First-principles data

Pd2Ag5Al (Pbam) | r²SCAN | absorption of a small sphere in water (400 to 700 nm): 30 μm²/μm³ | absorption of a small sphere in water (700 to 1350 nm): 2.5 μm²/μm³
tetragonal Sc₂Al (I4/mmm) | r²SCAN | absorption of a small sphere in water (400 to 700 nm): 20 μm²/μm³ | absorption of a small sphere in water (700 to 1350 nm): 5.8 μm²/μm³
cubic PuOs₂ (Fd3̄m) | r²SCAN | absorption of a small sphere in water (400 to 700 nm): 10 μm²/μm³ | absorption of a small sphere in water (700 to 1350 nm): 2.6 μm²/μm³
La2Ni4AlSi3 (P-4m2) | r²SCAN | absorption of a small sphere in water (400 to 700 nm): 20 μm²/μm³ | absorption of a small sphere in water (700 to 1350 nm): 7.9 μm²/μm³
cubic TaNb₆In (Pm3̄) | r²SCAN | absorption of a small sphere in water (400 to 700 nm): 13 μm²/μm³ | absorption of a small sphere in water (700 to 1350 nm): 3.3 μm²/μm³
hexagonal Hf₄InAlN₂ (P6̄m2) | r²SCAN | absorption of a small sphere in water (400 to 700 nm): 12 μm²/μm³ | absorption of a small sphere in water (700 to 1350 nm): 5.4 μm²/μm³
tetragonal Co₅Pt₄ (I4/mmm) | r²SCAN | absorption of a small sphere in water (400 to 700 nm): 13 μm²/μm³ | absorption of a small sphere in water (700 to 1350 nm): 3.1 μm²/μm³
rhombohedral In₃Sn₂ (R3̄m) | r²SCAN | absorption of a small sphere in water (400 to 700 nm): 4.0 μm²/μm³ | absorption of a small sphere in water (700 to 1350 nm): 1.1 μm²/μm³
orthorhombic Ca₃Ga₂Sn₂ (Immm) | r²SCAN | absorption of a small sphere in water (400 to 700 nm): 11 μm²/μm³ | absorption of a small sphere in water (700 to 1350 nm): 4.9 μm²/μm³
monoclinic Nb₂Pd₄Au₃ (C2/m) | r²SCAN | absorption of a small sphere in water (400 to 700 nm): 8.9 μm²/μm³ | absorption of a small sphere in water (700 to 1350 nm): 3.5 μm²/μm³
rhombohedral Fe₆CoGe (R3̄m) | r²SCAN | absorption of a small sphere in water (400 to 700 nm): 16 μm²/μm³ | absorption of a small sphere in water (700 to 1350 nm): 5.0 μm²/μm³
Hf2CN (R-3m) | r²SCAN | absorption of a small sphere in water (400 to 700 nm): 32 μm²/μm³ | absorption of a small sphere in water (700 to 1350 nm): 7.4 μm²/μm³